Zn incorporated on the Mo sublattice in alpha-MoB2 (space group P6/mmm) (1 out of 8) was studied in r²SCAN, where its density of states within about 0.4 eV of the Fermi level equals 0.418 states/eV per atom.
A neutral La vacancy in La2Pt2Au (space group P4/mbm) (30-atom host supercell, chemical potentials taken from the elemental phases) was studied in r²SCAN, where its formation energy equals 3.89 eV.
Pb8Te (space group I4/mmm) was studied in HSEsol, where its density of states within about 0.2 eV of the Fermi level equals 0.523 states/eV per atom.
Within HSE06, Ga substituting for Pb (site 5 of 5) in Pb5Sn2Se2Te5 (space group Cm) (1 in 15) (remark: doubtful: it includes the strain energy of another functional's geometry) is found to have a substitution energy of 0.88 eV.
Within r²SCAN, Cd incorporated on the Fe sublattice in D019 Fe3Sn (space group P63/mmc) (1 out of 18) is found to have a substitution energy of 1.21 eV.
TiGaF6 (space group R-3) was studied in HSE06, where its largest spin moment on one atom equals 0.910 μB.
The (100) surface of Ba2HgAsBi (space group Cmc21) (7.2 Å film) was studied in HSE06, where its theoretical smallest direct gap equals 1.156 eV.
Nb substituting for In in PdIn (space group Pm-3m) (1 in 16) was studied in HSEsol, where its density of states within about 0.4 eV of the Fermi level equals 0.363 states/eV per atom.
Within HSE06, Ge incorporated on the Ga sublattice (site 2 of 3) in In3Ga3PAs5 (space group Cm) (with 11.1% germanium) is found to have a theoretical widest gap near the Fermi level of 0.392 eV and a theoretical gap between filled and empty levels of 0.000 eV.
Pt4Au (space group I4/m) was studied in r2SCAN+SOC (remark: doubtful: it includes the strain energy of another functional's geometry), where its formation energy equals 0.05 eV/atom.
Within OFR2, a neutral O interstitial in LaPdAl11 (space group P-1) (26-atom cell) is found to have a density of states within about 0.4 eV of the Fermi level of 0.383 states/eV per atom.
Within r²SCAN, a (001) slab of YPo (space group Fm-3m) (slab thickness = 6.2 Å) is found to have a work function of 3.33 eV.
The (11-20) surface of hexagonal CsVCl3 (space group P63/mmc) (14.4 Å film) was studied in mBEEF (remark: not the ground state), where its electron affinity equals 2.48 eV.
VCrFe2 (space group F-43m) was studied in r2SCAN+SOC (remark: doubtful), where its density of states within about 0.2 eV of the Fermi level equals 0.947 states/eV per atom, its largest spin moment on one atom equals 2.519 μB and its largest orbital moment on one atom, in size equals 0.039 μB.
K2HgTe2 (space group C2/m) was studied in r²SCAN, where its formation energy equals -0.88 eV/atom.
Within r²SCAN, Cd7ZnS2Se6 (space group Pm) is found to have a lattice constant a of 7.375 Å, a lattice constant b of 4.243 Å and a lattice constant c of 14.08 Å.